First-principles data

r2SCAN gives HfTiC [C2/m] a reflectance at 450 nm of 37 %, a reflectance at 550 nm of 44 %, a reflectance at 633 nm of 49 % and a reflectance at 650 nm of 49 %. r2SCAN+U gives Mn2HfSnO6 [R3] an effective mass of electrons in the (001) plane of 0.35 m0 and a c-axis electron effective mass of 0.41 m0. r2SCAN+rVV10 shifted to the HSE06 gap predicts that orthorhombic Sr2US4 [Pbam] has a refractive index extrapolated to infinite wavelength of 2.20, an optical permittivity ε$_{opt}$ of 4.82, a real part of the complex refractive index at 589 nm of 2.29, a zero-frequency electronic birefringence Δn(0) of 0.089, a birefringence at 589 nm of 0.141 and a direct optical absorption onset E$_{onset}$ at 1 μm⁻¹ of 2.71 eV. r2SCAN gives LaYNi [P2$_{1}$/m, #11] an electronic density of states at the Fermi level N(E$_{F}$) of 0.82 per eV per atom. HSE06 predicts that C15H17Cl2NO [Cc] has a theoretical minimum direct band gap of 4.53 eV and a theoretical energy gap including spin-orbit interaction of 4.53 eV. r2SCAN predicts that GdGa$_{3}$(BO$_{3}$)$_{4}$ [R32, #155] has an n-type DOS effective mass of 22 m0, an effective density of states at the conduction band edge at 300 K of 2.5e+21 per cm³, a spacing of the two lowest conduction bands in the spin channel of the CBM of 0.00 eV, a spin splitting between the conduction band edges of 1.18 eV, a valence-band hole effective mass of 5.2 m0 and a density-of-states mass m$_{d}$* for holes of 7.6 m0. r2SCAN gives BaRh$_{4}$Ge$_{6}$ [I$\bar{4}$2m, #121] an average atomic basin volume of barium from Bader analysis of 22.3 Å^3, an average atomic basin volume of rhodium from Bader analysis of 18.1 Å^3 and an average atomic basin volume of germanium from Bader analysis of 17.9 Å^3. r2SCAN gives Ba$_{3}$GaAlGe$_{2}$ [Imm2, #44] a colour parameter L* of 71, a colour parameter a* of 1, a b* of -3 and a colour coordinate C* (CIELAB) of 4. r2SCAN+rVV10 gives La4SnTe3 [I4/mmm] a lanthanum 5d density of states at the Fermi energy per eV per lanthanum atom of 0.62, a lanthanum 4f density of states at the Fermi energy per eV per lanthanum atom of 0.13, a tin 5s density of states at the Fermi energy per eV per tin atom of 0.004, a tin 5p density of states at the Fermi energy per eV per tin atom of 0.20, a tellurium 5s density of states at the Fermi energy per eV per tellurium atom of 0.003 and a tellurium 5p density of states at the Fermi energy per eV per tellurium atom of 0.055. r2SCAN+rVV10 shifted to the HSE06 gap predicts that C$_{19}$H$_{11}$N$_{3}$ [P$\bar{1}$, #2] has a refractive index extrapolated to infinite wavelength of 2.00, an optical permittivity ε$_{opt}$ of 4.01, a real part of the complex refractive index at 589 nm of 2.34, a zero-frequency electronic birefringence Δn(0) of 0.764, a birefringence at 589 nm of 1.418 and a direct optical absorption onset E$_{onset}$ at 1 μm⁻¹ of 2.51 eV. r2SCAN predicts that In2Sn [R-3m] has an average atomic basin volume of indium from Bader analysis of 25.9 Å^3 and an average atomic basin volume of tin from Bader analysis of 29.5 Å^3. r2SCAN predicts that La$_{6}$CoRu$_{2}$ [P2$_{1}$/c, #14] has a (ρλ)_max (worst transport axis) of 37.8 ×10⁻¹⁶ Ω m².